At the HSE06 hybrid DFT level, conduction electrons in rhombohedral ErHCl [R-3m, rhombohedral] shows a Seebeck coefficient at 300 K (doping 1e+18 per cm³) of -22 μV/K, a Seebeck coefficient at 300 K (doping 1e+19 per cm³) of -22 μV/K, a Seebeck coefficient at 300 K (doping 1e+20 per cm³) of -23 μV/K and a Seebeck coefficient at 300 K (doping 1e+21 per cm³) of -22 μV/K.

At the r2SCAN + SOC level, conduction electrons in titanium(IV) oxide(B) shows a Seebeck coefficient at 900 K (doping 1e+18 per cm³) of -781 μV/K, a Seebeck coefficient at 900 K (doping 1e+19 per cm³) of -583 μV/K, a Seebeck coefficient at 900 K (doping 1e+20 per cm³) of -385 μV/K and a Seebeck coefficient at 900 K (doping 1e+21 per cm³) of -196 μV/K.

At the r2SCAN meta-GGA level, LiTaO2 [P63/mmc] shows a hole Frohlich coupling of 0.927, a hole polaron binding of 63 meV, a hole polaron mass of 0.81 m_e and a mean longitudinal polar phonon of 66 meV.

According to HSE06 + SOC, p-type transport in tetragonal Hf$_3$Pt$_4$Bi$_2$Sb$_2$ [I-42m, tetragonal] has a highest power factor over relaxation time (300 K) of 13 ×10¹⁰ W/(m K² s), a highest power factor over relaxation time (600 K) of 30 ×10¹⁰ W/(m K² s) and a highest power factor over relaxation time (900 K) of 45 ×10¹⁰ W/(m K² s).

According to r2SCAN+U, CeScO3 [Pnma] has a vibrational free energy (50 K) of 57 meV/atom, a vibrational free energy (100 K) of 56 meV/atom, a vibrational free energy (200 K) of 45 meV/atom, a vibrational free energy (298 K) of 27 meV/atom, a vibrational free energy (600 K) of -67 meV/atom and a vibrational free energy (1000 K) of -249 meV/atom.

According to r2SCAN + SOC, orthorhombic Cu$_2$SO$_4$ (dicopper sulfate) [Fddd, orthorhombic] has a undoped Seebeck coefficient with scattering by density of states (900 K) of -884 μV/K.

At the r2SCAN meta-GGA level, orthorhombic Sr$_4$NF$_5$ [Immm, orthorhombic] shows an electronic permittivity of 2.87, an ionic permittivity of 7.49, a refractive index of 1.69, a birefringence of 0.097, a reflectance below the gap of 0.066 and an electronic polarisability of 16.7 Å³ per formula unit.

At the r2SCAN+rVV10 level, wurtzite lithium iodide shows a mean on site force constant (Li) of 33 N/m and a mean on site force constant (I) of 42 N/m.

At the r2SCAN meta-GGA level, rhombohedral Co$_3$Ga$_4$ [R-3m, rhombohedral] shows a highest mode slope of 4.0 cm-1/GPa, a highest mode Gruneisen parameter of 2.13, a least Gruneisen parameter of modes from 50 cm-1 of 1.6 and a bulk modulus of 141 GPa.

At the r2SCAN meta-GGA level, monoclinic NdPO$_4$ (neodymium(III) phosphate) [P2$_1$/c, monoclinic] shows a vibrational free energy (50 K) of 87 meV/atom, a vibrational free energy (100 K) of 86 meV/atom, a vibrational free energy (200 K) of 77 meV/atom, a vibrational free energy (298 K) of 63 meV/atom, a vibrational free energy (600 K) of -15 meV/atom and a vibrational free energy (1000 K) of -170 meV/atom.

According to r2SCAN + SOC, p-type transport in rhombohedral K$_2$Cd(SeO$_3$)$_2$ [R-3m, rhombohedral] (remark: The holes are so heavy that they may hop rather than move in bands, which the calculation assumes) has a Seebeck coefficient at 600 K (doping 1e+18 per cm³) of 818 μV/K, a Seebeck coefficient at 600 K (doping 1e+19 per cm³) of 620 μV/K, a Seebeck coefficient at 600 K (doping 1e+20 per cm³) of 421 μV/K and a Seebeck coefficient at 600 K (doping 1e+21 per cm³) of 218 μV/K.

At the r2SCAN+rVV10 level, trigonal RbLiNpCl$_6$ [P-31c, trigonal] shows a vibrational free energy (50 K) of 25 meV/atom, a vibrational free energy (100 K) of 18 meV/atom, a vibrational free energy (200 K) of -9 meV/atom, a vibrational free energy (298 K) of -47 meV/atom, a vibrational free energy (600 K) of -206 meV/atom and a vibrational free energy (1000 K) of -477 meV/atom.

According to HSE06 + SOC, Ag2GeP2 [I-42d] has a undoped Seebeck coefficient (a, 300 K) of -208 μV/K, a undoped Seebeck coefficient (a, 600 K) of -148 μV/K, a undoped Seebeck coefficient (a, 900 K) of -126 μV/K, a undoped Seebeck coefficient (c, 300 K) of 383 μV/K, a undoped Seebeck coefficient (c, 600 K) of 244 μV/K and a undoped Seebeck coefficient (c, 900 K) of 192 μV/K.

According to r2SCAN meta-GGA, monoclinic K$_4$P$_2$O$_6$·4H$_2$O [Cc, monoclinic] (remark: without LO-TO splitting) has a highest zone-center phonon of 3430 cm⁻¹.

At the r2SCAN + SOC level, TaO2 [Pbca] (remark: The undoped crystal's own electrons and holes change the coefficient by 10 μV/K or more up to 10²¹ per cm³ at 300 K, up to 10²¹ at 600 K and up to 10²¹ at 900 K, and the second set's often at heavier doping and lower temperature too. Those values, of which some even have their sign reversed, hang on the overlap, and on giving electrons and holes the same relaxation time. r2SCAN can close a real gap. HSE06 gives these bands a gap of 0.45 eV) shows a undoped Seebeck coefficient (300 K) of -30 μV/K, a undoped Seebeck coefficient (600 K) of -39 μV/K and a undoped Seebeck coefficient (900 K) of -49 μV/K.

According to r2SCAN+rVV10, monoclinic C$_2$H$_{13}$B$_{11}$KNO [C2/m, monoclinic] (remark: without LO-TO splitting) has a highest zone-center phonon of 3173 cm⁻¹.

At the r2SCAN and r2SCAN+rVV10 level, bismoclite (bismuthyl chloride) shows an electronic permittivity of 5.57, an ionic permittivity of 35.6, a refractive index of 2.36, a birefringence of 0.281, a reflectance below the gap of 0.164 and an electronic polarisability of 8.03 Å³ per formula unit. In experiments on BiOCl (P4/nmm), the refractive index is 2.15 (tetragonal, E0_1 type, at 589 nm) and the size of the birefringence is 0.03 (bismoclite, at 589 nm).

At the r2SCAN meta-GGA level, TlCrS2 [R3m] (remark: may be too low, without LO-TO splitting) shows a highest phonon frequency of 344 cm-1.

At the r2SCAN + SOC level, conduction electrons in tetragonal rubidium hexabromotellurate(IV) [I4/m, tetragonal] shows a Seebeck coefficient at 900 K (doping 1e+18 per cm³) of -671 μV/K, a Seebeck coefficient at 900 K (doping 1e+19 per cm³) of -473 μV/K, a Seebeck coefficient at 900 K (doping 1e+20 per cm³) of -277 μV/K and a Seebeck coefficient at 900 K (doping 1e+21 per cm³) of -92 μV/K.

According to HSE06 + SOC, tetragonal Al$_2$SiTe [I-42d, tetragonal] has a undoped conductivity over relaxation time (900 K) of 0.0010 ×10¹⁸ per Ω m s.

According to r2SCAN meta-GGA, trigonal InGeO$_3$ [P-31m, trigonal] (at 600 kelvin) has a cubic forces at classical thermal displacements percent of harmonic of 22, a four phonon percent of heat carrying phonons scattering of 10 and a tunnelling percent of conductivity of 3.

At the r2SCAN meta-GGA level, monoclinic ZnZrNb$_2$O$_8$ [P2, monoclinic] shows an elastic constant (C46) of -10.2 GPa.

According to HSE06 + SOC, conduction electrons in monoclinic Y$_4$N$_2$Te$_2$S [C2/m, monoclinic] has a Seebeck coefficient at 600 K (doping 1e+18 per cm³) of -630 μV/K, a Seebeck coefficient at 600 K (doping 1e+19 per cm³) of -432 μV/K, a Seebeck coefficient at 600 K (doping 1e+20 per cm³) of -236 μV/K and a Seebeck coefficient at 600 K (doping 1e+21 per cm³) of -58 μV/K.

At the r2SCAN meta-GGA level, monoclinic Li$_3$TaO$_4$ (trilithium tantalate) [P2/c, monoclinic] (at 300 kelvin) shows a cubic forces at classical thermal displacements percent of harmonic of 16, a four phonon percent of heat carrying phonons scattering of 8 and a tunnelling percent of conductivity of 26.

At the r2SCAN meta-GGA level, monoclinic NaInW$_2$O$_8$ (sodium indium double tungstate) [P2/c, monoclinic] shows a highest polar longitudinal frequency of 990 cm-1.

According to r2SCAN + SOC, p-type transport in monoclinic AgHg$_2$InSe$_4$ [Cm, monoclinic] (remark: The undoped crystal's own electrons and holes change the coefficient by 10 μV/K or more up to 10¹⁹ per cm³ at 300 K, up to 10²⁰ at 600 K and up to 10²⁰ at 900 K, and the second set's often at heavier doping and lower temperature too. Those values, of which some even have their sign reversed, hang on the gap, and on giving electrons and holes the same relaxation time. r2SCAN usually makes a gap too narrow. HSE06 gives these bands a gap of 0.23 eV) has a highest power factor over relaxation time (300 K) of 6.6 ×10¹⁰ W/(m K² s), a highest power factor over relaxation time (600 K) of 15 ×10¹⁰ W/(m K² s) and a highest power factor over relaxation time (900 K) of 22 ×10¹⁰ W/(m K² s).

At the r2SCAN+U level, YCoTeO6 [P-31c] (remark: without LO-TO splitting) shows a highest zone-center phonon of 747 cm⁻¹.

At the r2SCAN+rVV10 and r2SCAN level, tetragonal Ba$_4$Bi$_2$O [I4mm, tetragonal] (remark: signs depend on the cell's orientation) shows a piezoelectric stress coefficient (e15) of 0.12 C/m², a piezoelectric stress coefficient (e31) of -0.02 C/m² and a piezoelectric stress coefficient (e33) of 0.73 C/m².

At the r2SCAN+U level, CaCoSi4O10 [Ccce] shows a vibrational free energy (50 K) of 92 meV/atom, a vibrational free energy (100 K) of 91 meV/atom, a vibrational free energy (200 K) of 83 meV/atom, a vibrational free energy (298 K) of 69 meV/atom, a vibrational free energy (600 K) of -5 meV/atom and a vibrational free energy (1000 K) of -155 meV/atom.

According to r2SCAN+U, MgNiPt2O6 [Cmmm] has a strongest infrared line of 624 cm-1, a strongest infrared line's intensity of 1216 km/mol, a total infrared intensity of 4151 km/mol and a highest polar longitudinal frequency of 757 cm-1.

At the r2SCAN and HSE06 level, orthorhombic Gd$_3$ScO$_6$ [Cmc2$_1$, orthorhombic] shows a strongest infrared line of 324 cm-1, a strongest infrared line's intensity of 1540 km/mol, a total infrared intensity of 8825 km/mol and a highest polar longitudinal frequency of 683 cm-1.

At the HSE06 + SOC level, conduction electrons in hexagonal BaCuP [P6$_3$/mmc, hexagonal] shows a Seebeck coefficient at 300 K (doping 1e+18 per cm³) of 1 μV/K, a Seebeck coefficient at 300 K (doping 1e+19 per cm³) of -59 μV/K, a Seebeck coefficient at 300 K (doping 1e+20 per cm³) of -97 μV/K and a Seebeck coefficient at 300 K (doping 1e+21 per cm³) of -28 μV/K.